## monoclinic HfO2 in P2_1/c, H_i-Al_Hf associate, charge -1, spin 1/2, about C1 symmetry, nucleus: Hf with 7 O at 2.06 to 2.28 Å, 3.27 Å from the atom with the most spin
hybrid DFT (HSE06) results
remark: hardly checked against measurements for such a metal; this charge is never the stable one; the orbital term is left out, and may be large; the isotropic part lacks core polarization
isotropic hyperfine coupling constant of ¹⁷⁷Hf: -9.61 MHz
b(¹⁷⁷Hf) in A∥ = a + 2b: 2.67 MHz